Calculated properties

Cl₂Se₂Zr [C2/m] was studied in r²SCAN+rVV10, where its density equals 4.28 g/cc, its signed distance to the hull of all other phases (positive above) equals -9 meV atom⁻¹ and its atomization energy per atom equals 4.39 eV per atom.
A15 Ta3Ge [Pm-3n] was studied in r²SCAN+rVV10, where its density equals 15.12 g/cc, its signed distance to the hull of all other phases (positive above) equals 132 meV atom⁻¹, its atomization energy per atom equals 7.48 eV per atom and its total density of states (TDOS) at E_F equals 1.20 per eV per atom. As measured, Ta3Ge (Fe3P type, I-4) has a density of 14.83 g/cm³ (X-ray density, X-ray powder diffraction).
O₄PoTh [P4/mmm] was studied in DFT-r2SCAN, where its density equals 9.93 g/cc, its signed distance to the hull of all other phases (positive above) equals 65 meV atom⁻¹ and its atomization energy per atom equals 5.82 eV per atom.
Within DFT-r2SCAN, Ni2ZnGa [Fm-3m] is found to have a density of 8.94 g/cc, a signed distance to the hull of all other phases (positive above) of 3 meV atom⁻¹, an atomization energy per atom of 3.74 eV per atom and a total density of states (TDOS) at E_F of 0.50 per eV per atom.
Within DFT-r2SCAN, AgF₃Pb [R3c] is found to have a density of 7.76 g/cc, a signed distance to the hull of all other phases (positive above) of 23 meV atom⁻¹ and an atomization energy per atom of 3.64 eV per atom.
Bi₂PbRa₂ [Immm] was studied in r²SCAN+rVV10, where its density equals 8.76 g/cc, its atomization energy per atom equals 3.10 eV per atom and its total density of states (TDOS) at E_F equals 0.412 per eV per atom.
Within r²SCAN+rVV10, LiBeGe [P4/nmm] is found to have a density of 3.50 g/cc, an atomization energy per atom of 3.31 eV per atom and a total density of states (TDOS) at E_F of 0.236 per eV per atom.
Within DFT-r2SCAN, BBeTi [P6̄m2] is found to have a density of 3.86 g/cc, a signed distance to the hull of all other phases (positive above) of 101 meV atom⁻¹, an atomization energy per atom of 5.47 eV per atom and a total density of states (TDOS) at E_F of 0.35 per eV per atom.
Within DFT-r2SCAN, As₄CaMn₅ [P3̄m1] is found to have a density of 5.08 g/cc and an atomization energy per atom of 3.63 eV per atom.
Within r²SCAN+rVV10, As₂Rb₂Si [Ibam] is found to have a density of 3.66 g/cc, a signed distance to the hull of all other phases (positive above) of -94 meV atom⁻¹ and an atomization energy per atom of 3.10 eV per atom.
stibiocolumbite (NbO₄Sb) was studied in DFT-r2SCAN, where its density equals 5.66 g/cc, its signed distance to the hull of all other phases (positive above) equals -32 meV atom⁻¹ and its atomization energy per atom equals 5.69 eV per atom. As measured, it has a density of 5.68 g/cm³ (stibiocolumbite, calculated from unit cell, X-ray).
Within DFT-r2SCAN, Al₃BS₆ [P1] is found to have a density of 2.39 g/cc and an atomization energy per atom of 4.45 eV per atom.
Ba₂BrF₂ [P4/nmm] was studied in optB86b-vdW, where its density equals 4.60 g/cc, its signed distance to the hull of all other phases (positive above) equals 44 meV atom⁻¹ and its total density of states (TDOS) at E_F equals 0.28 per eV per atom.
Within DFT-r2SCAN, Ga₂LaRh₃ [P6/mmm] is found to have a density of 9.29 g/cc, a signed distance to the hull of all other phases (positive above) of -70 meV atom⁻¹, an atomization energy per atom of 5.19 eV per atom and a total density of states (TDOS) at E_F of 0.53 per eV per atom.
AgZnAl [Ama2] was studied in DFT-r2SCAN, where its density equals 7.07 g/cc, its signed distance to the hull of all other phases (positive above) equals 26 meV atom⁻¹, its atomization energy per atom equals 2.66 eV per atom and its total density of states (TDOS) at E_F equals 0.12 per eV per atom.
Within DFT-r2SCAN, H₆LuNiOs [R3m] is found to have a density of 8.98 g/cc and an atomization energy per atom of 3.76 eV per atom.
InNZr₃ [Cmcm] was studied in DFT-PBEsol, where its density equals 7.40 g/cc and its total density of states (TDOS) at E_F equals 0.56 per eV per atom.
Ac₂MgO₄ [I4/mmm] was studied in DFT-r2SCAN, where its density equals 8.76 g/cc, its signed distance to the hull of all other phases (positive above) equals 7 meV atom⁻¹ and its atomization energy per atom equals 6.29 eV per atom.
GaNaSe₂ [I4̄2d] was studied in DFT-PBEsol, where its density equals 3.99 g/cc.
ThCoH3 [Pm-3m] was studied in DFT-r2SCAN, where its density equals 10.14 g/cc, its atomization energy per atom equals 3.79 eV per atom and its total density of states (TDOS) at E_F equals 0.579 per eV per atom.
Within r²SCAN+rVV10, K4PtTe2 [R-3m] is found to have a density of 3.77 g/cc, a signed distance to the hull of all other phases (positive above) of 107 meV atom⁻¹ and an atomization energy per atom of 3.04 eV per atom.
Cs₃Cu₂Te₇Zn₂ [C2/m] was studied in r²SCAN+rVV10, where its density equals 5.58 g/cc, its signed distance to the hull of all other phases (positive above) equals 21 meV atom⁻¹, its atomization energy per atom equals 2.90 eV per atom and its total density of states (TDOS) at E_F equals 0.19 per eV per atom.
Tl3BiAs2 [P3m1] was studied in DFT-r2SCAN, where its density equals 9.30 g/cc, its atomization energy per atom equals 2.33 eV per atom and its total density of states (TDOS) at E_F equals 0.372 per eV per atom.
AsITe₄ [P3m1] was studied in r²SCAN+rVV10, where its density equals 5.98 g/cc, its signed distance to the hull of all other phases (positive above) equals 51 meV atom⁻¹ and its atomization energy per atom equals 2.43 eV per atom.
As₃Cu [Im3̄m] was studied in DFT-r2SCAN, where its density equals 6.74 g/cc, its atomization energy per atom equals 2.92 eV per atom and its total density of states (TDOS) at E_F equals 0.514 per eV per atom.
Within DFT-r2SCAN, Al₃Li₂NO₄ [R3̄m] is found to have a density of 3.56 g/cc, a signed distance to the hull of all other phases (positive above) of 38 meV atom⁻¹ and an atomization energy per atom of 5.67 eV per atom.
Within DFT-r2SCAN, CaZn [Cmcm] is found to have a density of 3.35 g/cc, a signed distance to the hull of all other phases (positive above) of -4 meV atom⁻¹, an atomization energy per atom of 2.03 eV per atom and a total density of states (TDOS) at E_F of 0.75 per eV per atom. When it is measured, the density is 3.23 g/cm³ (CrB type, X-ray density, X-ray diffraction).
Within DFT-r2SCAN, MgRh4Al3 [P4/mmm] is found to have a density of 7.93 g/cc and a total density of states (TDOS) at E_F of 0.18 per eV per atom.
As₁₂P₂Sr₃ [P2₁/c] was studied in r²SCAN+rVV10, where its density equals 4.66 g/cc and its atomization energy per atom equals 3.42 eV per atom.
HLaPt₂Zn₂ [I4/mmm] was studied in DFT-r2SCAN, where its density equals 10.54 g/cc, its signed distance to the hull of all other phases (positive above) equals 113 meV atom⁻¹, its atomization energy per atom equals 4.12 eV per atom and its total density of states (TDOS) at E_F equals 0.33 per eV per atom.
AuCs [P6₃/mmc] was studied in DFT-r2SCAN, where its density equals 6.76 g/cc, its signed distance to the hull of all other phases (positive above) equals 8 meV atom⁻¹, its atomization energy per atom equals 2.41 eV per atom and its total density of states (TDOS) at E_F equals 0.35 per eV per atom. In the lab, AuCs (CsCl type, Pm-3m) shows a density of 7.065 g/cm³.
Within DFT-r2SCAN, Li₂Pd [I4/mmm] is found to have a density of 4.74 g/cc, a signed distance to the hull of all other phases (positive above) of 25 meV atom⁻¹, an atomization energy per atom of 2.74 eV per atom and a total density of states (TDOS) at E_F of 0.25 per eV per atom.